Simulation summary

Crystal & Space group & System & Method & Remark & Result & measured \\
\hline
rhombohedral V$_{2}$O$_{3}$ & - & - & r²SCAN+D3(BJ)-ATM & - & density of states N(E) averaged over approximately E$_{F}$ ± 0.2 eV 0.499 states/eV per atom; spin polarization around the Fermi energy 100 %; highest spin magnetic moment among all atomic sites 1.660 Bohr magnetons & ordered moment 1.2 μB (for V) \\
Rb$_{2}$ReCl$_{6}$ & Fm$\bar{3}$m, no. 225 & neutral point defect Va$_{Cl}$, 36-atom cell & r²SCAN & not the ground state & net magnetic moment of the simulation cell (spin only) 13 Bohr magnetons; highest spin magnetic moment among all atomic sites 2.596 Bohr magnetons & - \\